Computed values

ordered Ba0.125Sr0.75Ca0.125 in Pm-3, No. 200 by r²SCAN => shortest Sr–Sr distance 3.77 Å, minimum strontium–calcium bond distance d_min 4.27 Å, minimum barium–strontium bond distance d_min 4.29 Å
FeW(PO4)2 in P21/m by r2SCAN+U => minimum phosphorus–oxygen bond distance d_min 1.50 Å, minimum iron–oxygen bond distance d_min 1.96 Å, minimum tungsten–oxygen bond distance d_min 2.01 Å
CsAtF in I4/mmm, No. 139 by r2SCAN+rVV10 => minimum astatine–fluorine bond distance d_min 2.66 Å, minimum cesium–fluorine bond distance d_min 2.89 Å
copper iridium sulfide CuIrS2 in P2/m, No. 10 by r²SCAN => minimum copper–sulfur bond distance d_min 2.16 Å, minimum iridium–sulfur bond distance d_min 2.37 Å
KGe(CO3)(PO4) in P21 by r²SCAN => minimum carbon–oxygen bond distance d_min 1.22 Å, minimum phosphorus–oxygen bond distance d_min 1.52 Å, minimum germanium–oxygen bond distance d_min 1.83 Å, minimum potassium–oxygen bond distance d_min 2.73 Å
HfZnIn intermetallic in P-6m2, No. 187 by r²SCAN => minimum zinc–indium bond distance d_min 2.62 Å, minimum hafnium–zinc bond distance d_min 3.07 Å
C26H31NO4 in P1, No. 1 by r2SCAN+rVV10 => minimum hydrogen–oxygen bond distance d_min 0.98 Å, minimum carbon–hydrogen bond distance d_min 1.08 Å, shortest C–C distance 1.34 Å, minimum carbon–oxygen bond distance d_min 1.36 Å, minimum carbon–nitrogen bond distance d_min 1.45 Å
CePd2Sn4 intermetallic in Cmcm, No. 63 by r²SCAN => minimum palladium–tin bond distance d_min 2.72 Å, minimum cerium–tin bond distance d_min 3.40 Å
ScCo4In in P63mc by r²SCAN => shortest Co–Co distance 2.42 Å, minimum cobalt–indium bond distance d_min 2.85 Å, minimum scandium–cobalt bond distance d_min 2.86 Å
CaCl2·2H2O in Pbcn, No. 60 by r2SCAN+rVV10 => minimum oxygen–hydrogen bond distance d_min 0.97 Å, minimum hydrogen–chlorine bond distance d_min 2.21 Å, minimum calcium–oxygen bond distance d_min 2.30 Å
SrIrPdGaSn in P4/nmm, No. 129 by r²SCAN => minimum iridium–gallium bond distance d_min 2.47 Å, minimum palladium–gallium bond distance d_min 2.57 Å, minimum iridium–tin bond distance d_min 2.68 Å, minimum strontium–palladium bond distance d_min 3.30 Å
potassium sodium thallium chloride K2Na3TlCl6 in C2/m, No. 12 by r2SCAN+rVV10 => minimum sodium–chlorine bond distance d_min 2.80 Å, minimum potassium–chlorine bond distance d_min 3.08 Å, minimum thallium–chlorine bond distance d_min 3.12 Å